1. RbSrSb (P63/mmc, no. 194): PBEsol C13 14.02 GPa, C33 37.52 GPa, C44 21.55 GPa, Hill-averaged Poisson ratio 0.218, isotropic aggregate VP 3.297 km/s, transverse wave speed cT in a polycrystalline solid 1.980 km/s
2. 1T-tantalum disulphide: r2SCAN+rVV10 C13 12.55 GPa, C33 48.87 GPa, C44 15.53 GPa, Hill-averaged Poisson ratio 0.218